DFT-r2SCAN run on RhIr2Si2 (P-3m1) (remark: metallic, and in good metals electrons carry most of the heat) finished: B/G ratio = 2.26, longitudinal speed of sound = 5.55 km/s, shear wave velocity = 2.93 km/s, mean sound velocity v_m = 3.28 km/s, T_D = 405 K, lower limit of lattice thermal conductivity = 1.1 W/m-K
DFT-r2SCAN run on La2Pd4GaGe3 (P-4m2) (remark: metallic, and in good metals electrons carry most of the heat) finished: B/G ratio = 3.31, longitudinal speed of sound = 4.38 km/s, shear wave velocity = 2.03 km/s, mean sound velocity v_m = 2.29 km/s, T_D = 253 K, lower limit of lattice thermal conductivity = 0.65 W/m-K
r2SCAN+rVV10 run on La3SbTe2 (Immm) (remark: metallic, and in good metals electrons carry most of the heat) finished: B/G ratio = 1.95, longitudinal speed of sound = 3.94 km/s, shear wave velocity = 2.17 km/s, mean sound velocity v_m = 2.42 km/s, T_D = 222 K, lower limit of lattice thermal conductivity = 0.44 W/m-K
DFT-r2SCAN run on ZnF3 (R-3c) (remark: metallic, and in good metals electrons carry most of the heat) finished: B/G ratio = 1.27, longitudinal speed of sound = 3.97 km/s, shear wave velocity = 2.46 km/s, mean sound velocity v_m = 2.71 km/s, T_D = 354 K, lower limit of lattice thermal conductivity = 0.95 W/m-K
r2SCAN+rVV10 run on (O2)PdF5 (P1) finished: B/G ratio = 1.82, longitudinal speed of sound = 3.56 km/s, shear wave velocity = 2.00 km/s, mean sound velocity v_m = 2.23 km/s, T_D = 285 K, lower limit of lattice thermal conductivity = 0.78 W/m-K
DFT-r2SCAN run on monoclinic Li3BN2 finished: B/G ratio = 1.77, longitudinal speed of sound = 8.04 km/s, shear wave velocity = 4.56 km/s, mean sound velocity v_m = 5.07 km/s, T_D = 719 K, lower limit of lattice thermal conductivity = 2.2 W/m-K
r2SCAN+rVV10 run on Rb2KAlAs2 (Ibam) finished: B/G ratio = 1.63, longitudinal speed of sound = 3.26 km/s, shear wave velocity = 1.89 km/s, mean sound velocity v_m = 2.10 km/s, T_D = 197 K, lower limit of lattice thermal conductivity = 0.39 W/m-K
DFT-r2SCAN run on FePd4Au3 (P4/mmm) (remark: metallic, and in good metals electrons carry most of the heat) finished: B/G ratio = 4.31, longitudinal speed of sound = 3.94 km/s, shear wave velocity = 1.66 km/s, mean sound velocity v_m = 1.88 km/s, T_D = 223 K, lower limit of lattice thermal conductivity = 0.65 W/m-K
DFT-r2SCAN run on Ti2Co2Ir2GaAl (P-4m2) (remark: metallic, and in good metals electrons carry most of the heat) finished: B/G ratio = 2.13, longitudinal speed of sound = 5.64 km/s, shear wave velocity = 3.03 km/s, mean sound velocity v_m = 3.38 km/s, T_D = 423 K, lower limit of lattice thermal conductivity = 1.1 W/m-K
DFT-r2SCAN run on Cr2AsP (Pmmn) (remark: metallic, and in good metals electrons carry most of the heat) finished: B/G ratio = 1.60, longitudinal speed of sound = 5.89 km/s, shear wave velocity = 3.44 km/s, mean sound velocity v_m = 3.81 km/s, T_D = 455 K, lower limit of lattice thermal conductivity = 1.1 W/m-K
DFT-r2SCAN run on Mg2Rh4SnGe (P4/mmm) (remark: metallic, and in good metals electrons carry most of the heat) finished: B/G ratio = 2.94, longitudinal speed of sound = 5.23 km/s, shear wave velocity = 2.53 km/s, mean sound velocity v_m = 2.85 km/s, T_D = 346 K, lower limit of lattice thermal conductivity = 0.96 W/m-K
r2SCAN+rVV10 run on SrIn2Te2Se2 (Cccm) finished: B/G ratio = 2.86, longitudinal speed of sound = 2.77 km/s, shear wave velocity = 1.35 km/s, mean sound velocity v_m = 1.52 km/s, T_D = 141 K, lower limit of lattice thermal conductivity = 0.30 W/m-K
DFT-r2SCAN run on Fe2Co2Al7 (C2/m) (remark: metallic, and in good metals electrons carry most of the heat) finished: B/G ratio = 1.51, longitudinal speed of sound = 7.36 km/s, shear wave velocity = 4.36 km/s, mean sound velocity v_m = 4.83 km/s, T_D = 608 K, lower limit of lattice thermal conductivity = 1.6 W/m-K
DFT-r2SCAN run on ZrAg2Zn9 (R-3m) (remark: metallic, and in good metals electrons carry most of the heat) finished: B/G ratio = 3.35, longitudinal speed of sound = 4.22 km/s, shear wave velocity = 1.95 km/s, mean sound velocity v_m = 2.20 km/s, T_D = 264 K, lower limit of lattice thermal conductivity = 0.74 W/m-K
DFT-r2SCAN run on Ho3Cu4Si4 (Immm) (remark: metallic, and in good metals electrons carry most of the heat) finished: B/G ratio = 1.38, longitudinal speed of sound = 5.42 km/s, shear wave velocity = 3.29 km/s, mean sound velocity v_m = 3.63 km/s, T_D = 426 K, lower limit of lattice thermal conductivity = 1.0 W/m-K
DFT-r2SCAN run on BaMg2Cu (Cmcm) (remark: metallic, and in good metals electrons carry most of the heat) finished: B/G ratio = 1.69, longitudinal speed of sound = 3.60 km/s, shear wave velocity = 2.07 km/s, mean sound velocity v_m = 2.30 km/s, T_D = 227 K, lower limit of lattice thermal conductivity = 0.47 W/m-K
DFT-r2SCAN run on TaPd5Zn4 (P4/mmm) (remark: metallic, and in good metals electrons carry most of the heat) finished: B/G ratio = 2.60, longitudinal speed of sound = 4.81 km/s, shear wave velocity = 2.42 km/s, mean sound velocity v_m = 2.72 km/s, T_D = 333 K, lower limit of lattice thermal conductivity = 0.91 W/m-K
r2SCAN+U run on CrNb3(PO4)6 (R3) finished: B/G ratio = 1.53, longitudinal speed of sound = 6.32 km/s, shear wave velocity = 3.73 km/s, mean sound velocity v_m = 4.14 km/s, T_D = 511 K, lower limit of lattice thermal conductivity = 1.3 W/m-K
DFT-r2SCAN run on NaZnF3 (Pnma) finished: B/G ratio = 2.26, longitudinal speed of sound = 5.49 km/s, shear wave velocity = 2.90 km/s, mean sound velocity v_m = 3.24 km/s, T_D = 426 K, lower limit of lattice thermal conductivity = 1.2 W/m-K
DFT-r2SCAN run on HoMoC2 (Pnma) (remark: metallic, and in good metals electrons carry most of the heat) finished: B/G ratio = 1.83, longitudinal speed of sound = 6.30 km/s, shear wave velocity = 3.55 km/s, mean sound velocity v_m = 3.94 km/s, T_D = 502 K, lower limit of lattice thermal conductivity = 1.4 W/m-K
DFT-r2SCAN run on Ca2MgRh2 (Immm) (remark: metallic, and in good metals electrons carry most of the heat) finished: B/G ratio = 2.30, longitudinal speed of sound = 4.71 km/s, shear wave velocity = 2.47 km/s, mean sound velocity v_m = 2.76 km/s, T_D = 297 K, lower limit of lattice thermal conductivity = 0.70 W/m-K
DFT-r2SCAN run on LaMgZnIn (F-43m) finished: B/G ratio = 2.90, longitudinal speed of sound = 3.63 km/s, shear wave velocity = 1.76 km/s, mean sound velocity v_m = 1.98 km/s, T_D = 203 K, lower limit of lattice thermal conductivity = 0.47 W/m-K
DFT-r2SCAN run on Y5Zn4Al (P4/mmm) (remark: metallic, and in good metals electrons carry most of the heat) finished: B/G ratio = 1.62, longitudinal speed of sound = 4.75 km/s, shear wave velocity = 2.77 km/s, mean sound velocity v_m = 3.07 km/s, T_D = 322 K, lower limit of lattice thermal conductivity = 0.71 W/m-K
DFT-r2SCAN run on CaAl2P2 (P63/mmc) finished: B/G ratio = 1.41, longitudinal speed of sound = 7.66 km/s, shear wave velocity = 4.63 km/s, mean sound velocity v_m = 5.12 km/s, T_D = 549 K, lower limit of lattice thermal conductivity = 1.2 W/m-K
DFT-r2SCAN run on Ta2V3Sn (P63/mmc) (remark: metallic, and in good metals electrons carry most of the heat) finished: B/G ratio = 3.79, longitudinal speed of sound = 4.80 km/s, shear wave velocity = 2.12 km/s, mean sound velocity v_m = 2.39 km/s, T_D = 282 K, lower limit of lattice thermal conductivity = 0.79 W/m-K
DFT-r2SCAN run on Fe4CoSiB2 (I4/mcm) (remark: metallic, and in good metals electrons carry most of the heat) finished: B/G ratio = 1.89, longitudinal speed of sound = 7.06 km/s, shear wave velocity = 3.93 km/s, mean sound velocity v_m = 4.38 km/s, T_D = 611 K, lower limit of lattice thermal conductivity = 1.8 W/m-K
DFT-r2SCAN run on RhPt9Sn2 (P4/mmm) (remark: metallic, and in good metals electrons carry most of the heat) finished: B/G ratio = 3.81, longitudinal speed of sound = 4.12 km/s, shear wave velocity = 1.81 km/s, mean sound velocity v_m = 2.05 km/s, T_D = 242 K, lower limit of lattice thermal conductivity = 0.68 W/m-K
DFT-r2SCAN run on Mg3ZnS4 (P-43m) finished: B/G ratio = 2.72, longitudinal speed of sound = 6.14 km/s, shear wave velocity = 3.05 km/s, mean sound velocity v_m = 3.42 km/s, T_D = 364 K, lower limit of lattice thermal conductivity = 0.87 W/m-K
DFT-r2SCAN run on Nb3Cu2N (P4132) (remark: metallic, and in good metals electrons carry most of the heat) finished: B/G ratio = 2.05, longitudinal speed of sound = 6.45 km/s, shear wave velocity = 3.50 km/s, mean sound velocity v_m = 3.91 km/s, T_D = 487 K, lower limit of lattice thermal conductivity = 1.3 W/m-K
DFT-r2SCAN run on BaY4Si5O17 (P21/m) finished: B/G ratio = 2.21, longitudinal speed of sound = 6.75 km/s, shear wave velocity = 3.59 km/s, mean sound velocity v_m = 4.01 km/s, T_D = 502 K, lower limit of lattice thermal conductivity = 1.4 W/m-K
DFT-r2SCAN run on RbBO2 (R-3c) finished: B/G ratio = 2.64, longitudinal speed of sound = 3.85 km/s, shear wave velocity = 1.93 km/s, mean sound velocity v_m = 2.17 km/s, T_D = 256 K, lower limit of lattice thermal conductivity = 0.67 W/m-K
r2SCAN+rVV10 run on In2SiS3 (P-1) finished: B/G ratio = 2.11, longitudinal speed of sound = 2.78 km/s, shear wave velocity = 1.50 km/s, mean sound velocity v_m = 1.67 km/s, T_D = 170 K, lower limit of lattice thermal conductivity = 0.38 W/m-K